## monoclinic ZrO2, Zr(i), charge -1, spin 1/2, about C1 symmetry, nucleus: Zr with 6 O at 2.13 to 2.48 Å and 2 Zr at 2.63 to 2.67 Å, part of the defect, 2.67 Å from the atom with the most spin
PBEsol on HSE06 geometries results
remark: hardly checked against measurements for such a metal; the orbital term is left out, and may be large; the isotropic part lacks core polarization
⁹¹Zr dipolar hyperfine term T (A∥ = a_iso + 2T): -23.9 MHz

## HfZrO4 (Pc), Ti(Hf), polar orthorhombic phase, Hf and Zr in alternate (001) planes, charge +2, spin 1, about C1 symmetry, nucleus: Zr with 7 O at 2.10 to 2.23 Å, 2.19 Å from the atom with the most spin
HSE06 results
remark: hardly checked against measurements for such a metal; a lower, rearranged state exists; the isotropic part lacks core polarization
⁹¹Zr dipolar hyperfine term T (A∥ = a_iso + 2T): 0.27 MHz